Computed values

[r2SCAN+rVV10] Li2Tl2Se3S in C2, #5: centre of gravity of the occupied S 3p states with respect to the top of the valence band = -1.82 eV
[r2SCAN+rVV10] BiAuIn4Se8 in R3m, #160: centre of gravity of the occupied In 5s states with respect to the top of the valence band = -6.04 eV, indium 5p occupation number per atom = 1.6, selenium 4p occupation number per atom = 4.5, centre of gravity of the occupied Se 4p states with respect to the top of the valence band = -2.57 eV